crystal  space group  system  functional  ⁶⁹Ga quadrupole coupling constant [MHz]  N↑ − N↓ in the atom's Voronoi cell [electrons]
wurtzite GaN  P63mc  interstitial Fe, charge +3, spin 5/2, about C3v symmetry, nucleus: Ga with 4 N at 1.93 to 2.05 Å, 3.99 Å from the atom with the most spin, mean of 3 alike  DD-PBE0 on HSE06 geometries  33.7  0.017